First-principles data

Q: What does DFT (r2SCAN) give for trigonal La₂Y₃LuO₉ [P3m1] (uniaxial strain ∥ [0001]: -2.4%)?
A: The mean transverse normal strain is 0.639 %.

Task: estimate the hybrid DFT (HSE06) result for hexagonal Ti₃Zr₃VBi₂ [P6̄2m].
Answer: density of electronic states g(E) within roughly 0.2 eV on either side of the Fermi level 0.526 states/eV per atom

Task: estimate the mBJ result for orthorhombic BeZn₂SeTe₂ [Imm2].
Answer: electron band mass 0.44 m₀

Task: estimate the OFR2 result for tetragonal Sr₂Ag₄Si₃ [I4̄m2] (remark: doubtful).
Answer: density of electronic states g(E) within roughly 0.2 eV on either side of the Fermi level 0.306 states/eV per atom